Calculated properties

Compound, Space group, System, Method, Remark, Top optical phonon [cm⁻¹], lab value
ordered Sc0.5In0.5N, "P4/mmm, No. 123", +1.2% uniaxial deformation along [110], PBE, without LO-TO splitting, 501, -
CaTi2GeO6, Fm-3m, at 3 GPa, PBEsol, without LO-TO splitting, 904, -
Ba2HfPbO6, "P4/mmm, No. 123", -, SevenNet-0 (machine-learned potential), without LO-TO splitting, 684, -
tetragonal lead titanium oxide, "P4mm, No. 99", -, optB88-vdW, without LO-TO splitting, 620, "highest zone-centre phonon = 794 cm⁻¹ (tetragonal, single crystal, A1(LO3) mode, Raman)"